- BaTi(CN2)F4 [C2/m]: r2SCANh atomic volume 14.2 Å³ per atom
- aluminum oxide Al2O [Fmmm], (113)-oriented surface: r2SCAN+rVV10 electron work function 4.58 eV
- Na4AgAu intermetallic [P4/mcc]: r2SCAN+rVV10 calculated energy band gap 0.00 eV
- titanium niobium carbide TiNbC2 [R-3m], spin-orbit: if heavy: r²SCAN logarithmically averaged phonon energy ħω_log 36.4 meV, r2SCAN London penetration depth λL in the clean limit, including any SOC correction 42 nm, r2SCAN superconducting coherence length in the clean limit, including any spin-orbit correction 120 nm, spread of the SC gap Δ(k) over the FS (r2SCAN, incl. any SOC correction) 37 %, λ⟨ω²⟩ (r2SCAN, with any SOC correction) 1313 meV²
- ordered W0.5Mo0.5O3 [P2_1/c]: r²SCAN shear elastic modulus 47 GPa, elastic modulus (E) 100 GPa
- zinc hafnium selenide ZnHf2Se4 [Fd-3m]: r2SCAN, for the best-conducting or the mean polarisation ħω_p of the lowest plasmon (most conductive polarisation or polarisation average) 1.63 eV
- Cr2Ti3GeO11 [P-1]: r2SCAN+U incompressibility 210 GPa
- ordered ScGa0.5Al0.5 [Fm-3m]: r2SCAN+rVV10 atomic volume 18.8 Å³ per atom
- NaCdBS3 [Cc]: r2SCAN, static, by perturbation theory powder-averaged static SHG coefficient 11.95 pm/V, largest static nonlinear optical coefficient d for parallel polarisations 23.12 pm/V
- Sb4BO6(BO3) [P21]: HSEsol atomic volume 20.1 Å³ per atom
- K2Cr3Hf4Si3O24 [C2]: PBE0 magnetic moment 0.00 μ_B/atom
- sodium hafnium fluoride Na2HfF6 [P-3m1]: r2SCAN0 (remark: without LO-TO splitting) highest Γ-point phonon frequency 633 cm^-1
- SrHf2O2N2 [R-3m]: rev-vdW-DF2 magnetic moment 0.00 μ_B/atom
- cesium potassium arsenide CsKAs [P6_3/mmc]: Boltzmann equation in r2SCAN+rVV10 r2SCAN BTE mode-averaged phonon linewidth normalized by frequency at room temperature 12.84 %
- potassium gold sulfide KAuS [Pnma]: G0W0 with the Bethe-Salpeter equation (from r2SCAN) lowest direct exciton energy (G0W0+BSE) 3.24 eV, calculated electron–hole binding energy counted in the optical gap E_opt 0.61 eV
- Ba2AgAsTe [P6_3/mmc], temperature: 300, bands: hse06, carriers: holes, doping: 19: phonons at Γ and the response to a field (r2SCAN+rVV10) zero-frequency dielectric constant ε(0) given to AMSET 16.0, effective phonon energy for polar optical scattering 18 meV